melilite-type Ca2ZnGe2O7 | DFT (r2SCAN) | formation energy from the elements: -2.36 eV/atom
Ge, N migration by the interstitial mechanism, diamond-cubic, charge +1 | CCSD(T) embedded in RPA+ (remark: The final single points moved r2SCAN's barrier by -0.13 eV, so it depends on the k-points, or on which electronic state a run finds; HSE06's gap at that k-point is only 0.40 eV in one structure, and the RPA is unsure at small gaps; The program warned of gap_may_close; The region's orbitals weren't clearly set apart from the rest in both structures, so the two regions may not be alike) | E_mig for diffusion in three dimensions: 0.72 eV
α-Al2O3 [R-3c], Hf on Al's site next to La on Al's site | hybrid DFT (HSE06) (remark: some electrons of Hf_Al–La_Al(-2) may be the host's own; the host may rearrange around Hf_Al–La_Al(-2); some electrons of Hf_Al(-2) may be the host's own) | E_bind (isolated defects minus complex) for n-type limit, EF = Ec: 0.78 eV
Ba13Sn8Si6As22 [I-42m], manganese-on-tin substitution (MnSn) | r²SCAN+rVV10 with HSE06 band edges | number of unpaired electrons in the 0 charge state: 5